Computed values

Mo_Si in CoSi<sub>2</sub>(111) (Si termination, depth 1.5 Å) | rev-vdW-DF2 (remark: this method missed its lab check on pure metals; the thin clean slab is slightly more stable with its upper planes slid) | substitution energy (Mo taken from solid Mo, Si returned to solid Si): 0.78 eV | segregation energy (from the like site 6.1 Å deep, negative if this site is favored): 0.26 eV
symmetric [1-10] tilt boundary Σ19 (116) with Mn solute in its core in body-centred cubic Mo, taking the place of molybdenum atoms, 3.27 solute atoms per square nanometre | LDA + Landauer transport (remark: the same calculation in r2SCAN missed its lab check on pure metals' clean boundaries; what a magnetic solute adds depends strongly on the functional; the functionals differ on the solute's moment; may not be converged; the boundary changed form in its last relaxation; its magnetic state is unsure) | specific resistance added to the clean boundary's: -0.157 fΩ m² | specific resistance: 0.651 fΩ m² | mean electron reflection probability: 45.6 % | Landauer conductance per area: 0.7001 ×10¹⁵ S/m²
monoclinic InGaZnO<sub>4</sub> (P2/m, No. 10), O-site N paired with O-site F (N<sub>O</sub>–F<sub>O</sub>), ordered cation distribution, stable (not metastable) configuration for each charge state | hybrid DFT (HSE06) (remark: the pair may not be bound; the supercell may bias an open shell's anisotropy; not checked against measurements) | lowest principal value of the elastic dipole (positive if it expands the crystal) (charge +3, Fermi level at the valence band top): 9.0 eV | middle principal value of the elastic dipole (positive if it expands the crystal) (charge +3, Fermi level at the valence band top): 15.4 eV | highest principal value of the elastic dipole (positive if it expands the crystal) (charge +3, Fermi level at the valence band top): 30.7 eV
beta-Ga2O3 (C2/m), interstitial H, charge +1, Cs symmetry, local vibrational mode: the highest of 3, mainly a stretch of O-H | HSE06 at r2SCAN's lattice (remark: rough, as the stretch pulls hard on its neighbours) | harmonic wavenumber: 2148 cm-1
clean α-Al<sub>2</sub>O<sub>3</sub>(0001), surface O atom (bonded to 2 Al, and to Mo of the adsorbate; 0.4 Å above the adsorbate-free surface's top heavy atom) beside reacted MoF6 (split into F4Mo (on Al and O) and 2 × F (on Al)), areal coverage of 0.73 per square nanometer | r2SCAN+rVV10 (remark: other products may be lower) | shortest bond length O-Al: 2.03 Å | longest bond length O-Al: 2.18 Å | bond length O-Mo (to the adsorbate): 1.83 Å
amorphous indium gallium zinc oxide with an atomic ratio of In:Ga:Zn = 1:3:2, O atom (bonded to 1 Ga and 2 Zn; 3.77 Å from the defect) at an O vacancy holding two H (charge +2; as one H on metal and a hydroxyl; the missing O was bonded to 2 Ga and 1 Zn; nearest metals Ga at 1.9 Å, Ga at 2.0 Å, Zn at 2.9 Å, Ga at 3.3 Å and Ga at 3.3 Å) | LAK on r2SCAN geometries (remark: such values missed their lab check; a learned potential made the glass) | quadrupole coupling C_Q of ¹⁷O: 4.66 MHz
splitting of SiCl<sub>3</sub>CH<sub>3</sub>* into CH<sub>3</sub>* and SiCl<sub>3</sub>* on the tetragonal WSi<sub>2</sub>(112) surface with silicon as the outermost layer | harmonic transition-state theory on rev-vdW-DF2 (remark: this method missed its lab check on barriers; only an estimate, as no saddle converged) | log10 of the forward rate constant in s⁻¹ (200 °C): -7.7 | log10 of the forward rate constant in s⁻¹ (300 °C): -4.1 | log10 of the forward rate constant in s⁻¹ (400 °C): -1.6 | log10 of the backward rate constant in s⁻¹ (300 °C, per site at unit coverages): -14.2 | log10 of the reaction probability per collision from the gas (300 °C): -16.8
α-quartz SiO2 (P3221), interstitial Cu, net spin 0 μB at charge +1 and 1 μB at charge 0 | HSE06 + one-dimensional multiphonon theory (remark: one charge is never the lowest (negative U); one vibration describes it poorly; from an extrapolated curve; near or past the s-wave limit, so it only shows fast capture; such values missed their lab check badly, and real capture can be far faster) | direct multiphonon capture cross-section at 300 K (electron capture at charge +1): 4.9e-12 cm² | direct multiphonon capture cross-section at 150 K (electron capture at charge +1): 6.5e-12 cm² | direct multiphonon capture cross-section at 450 K (electron capture at charge +1): 4e-12 cm² | direct multiphonon capture coefficient at 300 K (electron capture at charge +1): 8.2e-05 cm³/s | activation energy of the capture cross-section near 300 K (electron capture at charge +1): -0.01 eV
CH<sub>2</sub>N* -> HCN* + H* on PtSi(011) with Si termination, in the b < a < c setting | harmonic transition-state theory on rev-vdW-DF2 (remark: this method missed its lab check on barriers) | log10 of the forward rate constant in s⁻¹ (200 °C): 2.7 | log10 of the forward rate constant in s⁻¹ (300 °C): 4.5 | log10 of the forward rate constant in s⁻¹ (400 °C): 5.7 | log10 of the backward rate constant in s⁻¹ (300 °C, per site at unit coverages): 5.8
reaction Ir(EtCp)* → Ir(cyclo[C(CHCH3)CHCHCHCH])* + H* on Al/Ir-terminated IrAl(110) | RPBE//rev-vdW-DF2 | activation barrier from the adsorbed reactant: 0.80 eV
clean tungsten (110) surface, reaction OctSH → C8H17S* + H* (by S-H scission; OctSH = 1-octanethiol), supercell area of 1.48 nm² | r2SCAN+rVV10 (remark: not checked against measurements) | reaction energy (from the separated reactants to the adsorbed products): -4.17 eV
amorphous indium gallium zinc oxide with an atomic ratio of In:Ga:Zn = 5:1:3, Zn atom (bonded to 4 O at 1.94 to 2.11 Å), no defects, quench #3 | DFT (r2SCAN) (remark: such values missed their lab check; a learned potential made the glass) | quadrupole coupling C_Q of ⁶⁷Zn: 14.6 MHz | field-gradient asymmetry η: 0.77
reaction Si3H8* → SiH3SiH2* + SiH3* on Si-terminated tetragonal MoSi2(112) precovered with 16.9 Si per nm², A = 1.24 nm² | harmonic transition-state theory on RPBE//rev-vdW-DF2 (remark: the layer has a lower arrangement that the search missed; the surface itself rearranges; counts from the reactant's rearranged layer) | log10 of the reaction probability per collision from the gas (300 °C): -15.6
amorphous Si<sub>3</sub>N<sub>4</sub> film surface with NH<sub>2</sub> and NH site densities of 4.3 and 4.3 nm⁻², respectively, reaction [C5H9O2]* + MoO2Cl2 → Cl* + [C5H9O2]MoO2Cl at a full inhibitor layer of pivalic acid (bound by tBuCOOH + NH2* → C5H9O2* + NH3; 3.4 per nm²), in-plane cell area 1.16 nm², pressure of the gas 10 Pa | transition-state theory on r2SCAN+rVV10 (remark: not checked against measurements; a higher saddle may lie on the way; an unconfirmed saddle; its edge-sharing tetrahedra may be unusually reactive; one patch of a glass that a learned potential made; the by-product is still bonded; the slab has a lower form; with estimated vibrations) | log10 of the reverse rate constant in s⁻¹ (400 °C): 6.1
beta-SiC, interstitial H paired with a vacant C site (H<sub>i</sub>–Va<sub>C</sub>), 3C polytype, charge 0, spin 1/2, about C2v symmetry, nucleus: Si with 4 C at 1.87 to 1.89 Å, 3.0 Å from the atom with the most spin, mean of 4 alike | DD-PBE0 on HSE06 geometries | net spin on the atom (in its Voronoi cell): 0.010 electrons
diamond cubic Si (Fd-3m, No. 227), interstitial Zn (Zn<sub>i</sub>), Δμ<sub>i</sub> = 0 for all elements, relative to the elemental phases | hybrid DFT (HSE06) (remark: a lower state may be missing; not checked against measurements) | formation energy with Fermi level in mid gap: 2.54 eV | most stable charge with Fermi level in mid gap: 1 e | formation energy with Fermi level at valence band top (charge +2): 1.64 eV | formation energy with Fermi level at valence band top (charge +1): 1.97 eV | formation energy with Fermi level at valence band top (charge 0): 2.69 eV
oxidative addition reaction Mo(CO)5 + SiH4 → MoH(SiH3)(CO)5 in the gas phase | ωB97M-V//ωB97X-D3(BJ) (remark: this method missed its lab check on activation energies; a far lower saddle may exist) | transition-state enthalpy at 298 K (relative to the separated reactants, singlet path, step 2 of 2): 14.0 kJ/mol
MgCu2-type SrAl2 (Fd-3m), r2SCAN structure | hybrid DFT (HSE06) | product ρλ of resistivity and mean free path (constant mean free path): 13.1 ×10⁻¹⁶ Ω m²
hexagonal Ru (P6<sub>3</sub>/mmc, No. 194), free-standing 0.85 nm thick (0001) film, 4 atomic layers thick, [1-100] transport direction, T = 300 K | DFT (r2SCAN) (remark: not checked against measurements) | ballistic conductance per width (Fermi level shifted by -0.2 eV): 19.9 G₀/nm | ballistic conductance per width (Fermi level shifted by -0.1 eV): 19.3 G₀/nm | ballistic conductance per width (Fermi level shifted by +0.1 eV): 19.3 G₀/nm | ballistic conductance per width (Fermi level shifted by +0.2 eV): 17.2 G₀/nm
elementary step cyclo[C(CH<sub>2</sub>CH<sub>3</sub>)(SiCl<sub>2</sub>)CHCHCHCH]* ⟶ cyclo[C(CH<sub>2</sub>CH<sub>3</sub>)(SiCl)CHCHCHCH]* + Cl* on the Ru/Si-terminated (110) facet of RuSi in the CsCl structure | rev-vdW-DF2 | Si-Cl distance in the transition state (breaking bond): 2.83 Å | magnitude of the transition state's imaginary frequency (rigid slab): 66 cm-1 | net Bader charge on the adsorbate in the transition state: -0.37 e | zero-point correction to the forward barrier: -0.02 eV
amorphous indium gallium zinc oxide with an atomic ratio of In:Ga:Zn = 3:2:1, O atom (bonded to 3 In and 1 Ga at 1.95 to 2.37 Å), no defects, quench #1 | r2SCAN with semicore states (remark: such values missed their lab check; a learned potential made the glass) | quadrupole coupling C_Q of ¹⁷O: 2.15 MHz
tetragonal CuAl<sub>2</sub> (I4/mcm, No. 140), Al-site P (P<sub>Al</sub>) | r2SCAN + defect scattering theory (remark: not checked against measurements; another form has nearly the same energy) | residual resistivity in the dilute limit (averaged over directions): 5.33 μΩ cm per at.% | residual resistivity in the dilute limit (along a): 5.64 μΩ cm per at.% | residual resistivity in the dilute limit (along c): 4.70 μΩ cm per at.%
ionizing collision of an electron with a free WOCl<sub>2</sub> molecule producing WOCl + Cl⁺ + 2e | ωB97M-V//ωB97X-D3(BJ) (remark: not checked against measurements; a ground state's spin is unsure) | thermochemical threshold energy at 0 K: 17.67 eV
reaction of the F⁻ ion with SiH<sub>2</sub>(SiH<sub>3</sub>)-H (a cluster model of Si) in water that breaks the Si-H bond, 3 extra explicit H2O, [etchant] = 1 M, associative pathway | ωB97M-V/SMD//B3LYP-D4 (remark: this method missed its lab check) | electronic energy of the reactant complex relative to the separated reactants: -21.3 kJ/mol | electronic energy of the first transition state relative to the separated reactants (Si-F forms): -2.0 kJ/mol | electronic energy of the intermediate relative to the separated reactants (adduct): -6.4 kJ/mol | electronic energy of the second transition state relative to the separated reactants (Si-H breaks and H transfer): 64.5 kJ/mol | electronic energy of the product complex relative to the separated reactants: -56.0 kJ/mol